DFT results

r2SCAN+rVV10 run on Si(001)-2×1 with all other surface sites capped by H, gain peak (mostly the antisymmetric Ge-H stretch of GeH3 bonded to Ge) in the infrared difference spectrum (after less before, reacting groups only, field normal to the surface, 20 cm-1 line width) of the step GeH4(g) → GeH3* + H* (at the two atoms of one dimer (bare Ge and bare Ge)), lateral cell size 2.4 nm² (remark: not checked against measurements; the product may have lower forms) finished: IR intensity increase ΔI per cell, as one line of the same peak height = 24 km/mol
r2SCAN+rVV10 run on a-InGaZnO4 with 6.9 surface OH sites per nm², gain peak (mostly the O-H stretch of OH bonded to Ga and Si) in the infrared difference spectrum (after less before, reacting groups only, field normal to the surface, 20 cm-1 line width) of the step O-SiH2(NHtBu)* + H2O → O-SiH2(OH)* + tBuNH2 (earlier: SiH2(NHtBu)2 binds at O-H and loses NHtBu as tBuNH2), lateral cell size 1.2 nm² (remark: not checked against measurements; one small patch, and a learned potential made the glass; the product may have lower forms) finished: IR intensity increase ΔI per cell, as one line of the same peak height = 36 km/mol
r2SCAN+rVV10 run on clean (0001) surface of ruthenium, gain peak (mostly the antisymmetric deformation of CH3 bonded to C; the lower in wavenumber of 2 such) in the infrared difference spectrum (after less before, reacting groups only, field normal to the surface, 20 cm-1 line width) of the step SiH3(NiPr2) → SiH3* + NiPr2*, lateral cell size 1.0 nm² (remark: not checked against measurements; the product may have lower forms) finished: IR intensity increase ΔI per cell, as one line of the same peak height = 4.7 km/mol